First-principles data

LDA gives TaRu3Ga2 [P4/mmm] an enthalpy of formation of -0.43 eV/atom.